Y3GaAl3N7 in Cm / PET-MAD-S 1.6 (machine-learned potential) / θD^el 443.1 K
SnGe4Si in Cm / SevenNet-l3i5 (machine-learned potential) / θD^el 262.0 K